Calculated properties

Task: estimate the r2SCAN+rVV10 result for the band of the Hf-O stretch of O bonded to Hf and Mo (mixed with the skeletal bend at Mo bonded to Cl, N and four O; the lower in wavenumber of 2 such; one mode per cell) at the reacting site after the step N-H* + MoO2Cl2 → N-MoO2Cl* + HCl on aminated m-HfO2(001) carrying 3.8 μ2-NH2 and 3.8 μ2-OH per nm² (cell area 1.1 nm²) (remark: the product may have lower forms).
Answer: mean length of the stretching bonds 2.203 Å and Cartesian force constant between the bond's two atoms (along the bond) 2.0 eV/Å²